Relaxed structures from a DFT study of As on Si's site next to F on C's site in SiC (P63mc); 4H polytype, on the hexagonal site of Si and the quasi-cubic site of C

They can include metastable forms, forms that only their symmetry keeps from distorting, and reference structures, such as a clean host or a free molecule. Many lattices were held, and may come from another functional. Learned potentials proposed many of the starting structures, and made any amorphous part.

A supercell with the defect (1 As, 79 C, 1 F and 79 Si atoms, charge +1, net moment 1 μB), relaxed in HSE06:
160
Lattice="-6.1558 10.6622 0 7.6948 -2.6655 -10.0772 -12.3116 -5.3311 0" pbc="T T T"
Si -0.005 -5.305 -10.056
Si -1.538 -2.657 -10.076
Si -7.709 2.67 -10.062
Si -1.513 2.673 -10.059
Si -3.065 5.364 -10.056
C -6.156 -5.339 -8.187
C -3.068 -5.327 -8.201
C -7.692 -2.669 -8.185
C -4.617 -2.666 -8.184
C -1.541 -2.66 -8.187
C 1.536 -2.66 -8.19
C 4.612 -2.677 -8.208
C -9.23 -0.004 -8.191
C -6.152 0.003 -8.197
C -3.084 0.007 -8.198
C -0.004 0.005 -8.191
C 3.063 0.006 -8.211
C -10.77 2.655 -8.202
C -7.697 2.664 -8.18
C -4.617 2.665 -8.194
C -1.532 2.666 -8.178
C 1.542 2.666 -8.189
C -6.154 5.343 -8.176
C -3.077 5.338 -8.177
C 0.003 5.33 -8.19
Si -4.592 -6.235 -7.604
Si -6.156 -3.553 -7.572
Si -3.075 -3.553 -7.561
Si -0.001 -3.546 -7.552
Si -7.693 -0.89 -7.562
Si -4.618 -0.886 -7.562
Si -1.542 -0.883 -7.562
Si 1.531 -0.886 -7.564
Si 4.582 -0.906 -7.619
Si -9.232 1.768 -7.562
Si -6.156 1.777 -7.559
Si -3.077 1.781 -7.559
Si 0.004 1.777 -7.553
Si 3.076 1.776 -7.563
Si -7.691 4.444 -7.559
Si -4.618 4.445 -7.558
Si -1.537 4.445 -7.556
Si 1.54 4.44 -7.561
Si -3.086 7.109 -7.561
Si -0.002 7.105 -7.571
C -7.743 -6.253 -5.742
C -9.233 -3.558 -5.664
C -3.079 -3.555 -5.662
C -10.771 -0.892 -5.665
C -7.689 -0.899 -5.666
C -4.622 -0.893 -5.666
C -1.544 -0.886 -5.667
C 1.533 -0.889 -5.666
C -12.315 1.771 -5.67
C -9.229 1.765 -5.668
C -6.158 1.773 -5.666
C -3.081 1.776 -5.666
C 0.001 1.776 -5.661
C -10.746 4.42 -5.705
C -7.694 4.442 -5.664
C -4.621 4.437 -5.667
C -1.54 4.441 -5.663
C -6.159 7.111 -5.66
C -3.093 7.096 -5.669
C -6.156 -3.586 -5.63
Si -6.173 -5.405 -5.338
Si 3.07 0 -5.052
Si -10.764 2.64 -5.063
Si -1.559 7.967 -5.065
Si -7.704 -2.67 -5.032
Si -4.605 -2.662 -5.038
Si -1.537 -2.66 -5.039
Si -9.23 -0.008 -5.044
Si -6.157 0 -5.041
Si -3.078 0.003 -5.041
Si -0.004 0.001 -5.041
Si -7.693 2.665 -5.044
Si -4.618 2.663 -5.042
Si -1.539 2.664 -5.042
Si 1.538 2.665 -5.04
Si -9.221 5.336 -5.049
Si -6.152 5.334 -5.041
Si -3.084 5.32 -5.045
Si 0 5.323 -5.043
Si -4.621 7.998 -5.04
F -12.471 4.635 -3.686
C -9.242 -5.339 -3.157
C -10.768 -2.666 -3.15
C -7.697 -2.62 -3.151
C -12.31 -0.007 -3.151
C -9.231 0.007 -3.155
C -6.157 0.013 -3.152
C -3.07 0.019 -3.153
C -0.006 0.001 -3.153
C -13.888 2.6 -3.158
C -10.755 2.646 -3.163
C -7.695 2.67 -3.155
C -4.62 2.664 -3.153
C -1.537 2.669 -3.153
C -9.175 5.328 -3.157
C -6.142 5.335 -3.153
C -3.088 5.31 -3.155
C -7.689 8.004 -3.151
C -4.615 7.996 -3.151
C -4.588 -2.582 -3.149
Si -10.778 -4.444 -2.524
Si -12.309 -1.782 -2.524
Si -9.241 -1.759 -2.516
Si -6.157 -1.745 -2.511
Si -3.049 -1.745 -2.514
Si -13.871 0.839 -2.519
Si -10.762 0.863 -2.519
Si -7.693 0.897 -2.521
Si -4.615 0.895 -2.524
Si -1.536 0.898 -2.525
Si -12.329 3.317 -2.51
Si -15.395 3.549 -2.516
Si -3.082 3.544 -2.524
Si -9.22 3.556 -2.516
Si -6.153 3.561 -2.527
As -10.827 6.237 -2.503
Si -7.667 6.231 -2.517
Si -4.61 6.218 -2.522
Si -6.151 8.889 -2.523
Si -7.825 -4.333 -2.435
C -12.315 3.577 -0.669
C -10.772 -4.44 -0.629
C -12.308 -1.774 -0.626
C -9.232 -1.762 -0.625
C -6.153 -1.771 -0.618
C -13.849 0.888 -0.624
C -10.774 0.897 -0.624
C -7.695 0.896 -0.625
C -4.616 0.892 -0.629
C -1.535 0.892 -0.627
C -15.389 3.562 -0.624
C -9.233 3.567 -0.626
C -6.158 3.561 -0.633
C -3.076 3.554 -0.627
C -13.869 6.245 -0.575
C -7.683 6.225 -0.624
C -4.609 6.22 -0.624
C -9.223 8.894 -0.626
C -6.151 8.885 -0.628
C -10.74 6.253 -0.543
Si -10.766 -2.662 -0.011
Si -12.311 -0.001 -0.002
Si -6.156 0.009 -0.002
Si -3.076 0.003 -0.015
Si 0.001 -0.004 -0.013
Si -13.864 2.668 -0.007
Si -10.763 2.674 -0.007
Si -7.692 2.671 -0.004
Si -4.624 2.67 -0.018
Si -1.537 2.666 -0.012
Si -6.15 5.332 -0.003
Si -3.078 5.327 -0.002
Si -12.316 5.354 -0.001
Si -7.689 7.999 -0.002
Si -4.617 7.995 -0.004
